First-principles data

With r²SCAN, we obtain for HfTa(AsO4)3 in R3c an avg. Bader vol. (Hf) of 9.8 Å3, an avg. Bader vol. (Ta) of 9.0 Å3, an avg. Bader vol. (As) of 7.7 Å3 and an avg. Bader vol. (O) of 17.2 Å3.

Calculations on Fe3NiAs4 in Pm with r²SCAN (remark: metallic, and in good metals electrons carry most of the heat) yield a B/G ratio of 1.30, a longitudinal wave velocity of 5.11 km s⁻¹, a shear sound velocity of 3.15 km s⁻¹, a mean acoustic wave velocity of 3.47 km s⁻¹, a TD of 429 K and a minimum phonon thermal conductivity of 1.1 W/mK.

With HSE, we obtain for MgMn2(BO3)2 in R-3 a calculated smallest direct gap of 5.10 eV.

Calculations on BaV2F8 in C2/m with HSE yield a calculated smallest direct gap of 3.59 eV.

With r²SCAN, we obtain for Nb2Ni2In in P4/mbm a L* of 81, a color coordinate a* of -1, a CIELAB yellow-blue coordinate b* of 0.00 and a C* of 2.

Calculations on BaRu(BO3)2 in R-3 with r²SCAN yield a calculated energy gap of 0.33 eV.

With r2SCAN+U, we obtain for BiCoSnO5 in C2/c a me* along b of 4.5 m_0, an electron effective mass along a direction 15° from [001] of 9.2 m_0 and an effective mass of conduction electrons along a direction inclined 15° to the reciprocal lattice vector a* of 48 m_0.

Calculations on CsLiPuCl5 in C2/c with r2SCAN+U yield a mean atoms-in-molecules (AIM) charge on Cs of 0.89 e, a mean atoms-in-molecules (AIM) charge on Li of 0.91 e, a mean atoms-in-molecules (AIM) charge on Pu of 2.08 e and a mean atoms-in-molecules (AIM) charge on Cl of -0.78 e.

With r2SCAN+rVV10, we obtain for La6GeP2Te3 in C2/m (remark: metallic, and in good metals electrons carry most of the heat) a B/G ratio of 1.77, a longitudinal wave velocity of 4.38 km s⁻¹, a shear sound velocity of 2.48 km s⁻¹, a mean acoustic wave velocity of 2.76 km s⁻¹, a TD of 261 K and a minimum phonon thermal conductivity of 0.53 W/mK.

With r2SCAN+rVV10, we obtain for Cs2ThCl4F2 in C2/m a modulus of the thorium nuclear quadrupole coupling e²Qq/h of 3266 MHz, a highest Th NQR frequency of 972 MHz, a principal component of the electric field gradient at the chlorine site of 2.79 ×10²¹ V/m², an asymmetry parameter η of the Cl EFG tensor of 0.89, a modulus of the chlorine nuclear quadrupole coupling e²Qq/h of 5.51 MHz and a highest Cl NQR frequency of 3.09 MHz.

With r²SCAN, we obtain for Ra2LuRuO6 in Fm-3m a principal component of the electric field gradient at the ruthenium site of 0.03 ×10²¹ V/m², an asymmetry parameter η of the Ru EFG tensor of 0.00, a modulus of the ruthenium nuclear quadrupole coupling e²Qq/h of 0.332 MHz, a highest Ru NQR frequency of 0.100 MHz, a principal component of the electric field gradient at the oxygen site of 6.45 ×10²¹ V/m² and an asymmetry parameter η of the O EFG tensor of 0.02.

Calculations on Ag2SnF7 in C2/c with r²SCAN yield an electron mass 9° off the a-axis of 3.8 m_0, a me* along b of 8.4 m_0 and an effective electron mass at 9° to the ab-plane normal of 46 m_0.

With r2SCAN+rVV10, we obtain for Fr2PuCl6 in P-3m1 a calculated energy gap of 1.24 eV.

With r²SCAN, we obtain for V6Zn in R-3 a number of electrons in occupied 3d states per V atom of 4.0, a vanadium 3d band centre (filled states only, Fermi level at zero) of -1.51 eV, a number of electrons in occupied 3d states per Zn atom of 9.9 and a zinc 3d band centre (filled states only, Fermi level at zero) of -7.35 eV.

With r²SCAN, we obtain for B33 ZrPd a number of electrons in occupied 4d states per Zr atom of 2.9, a zirconium 4d band centre (filled states only, Fermi level at zero) of -2.35 eV, a number of electrons in occupied 4d states per Pd atom of 9.1 and a palladium 4d band centre (filled states only, Fermi level at zero) of -4.07 eV.

Calculations on MgF2 in I4_1/amd with r²SCAN yield a conduction-band effective mass parallel to the ab plane of 0.57 m_0 and an effective electron mass in the c direction of 0.56 m_0.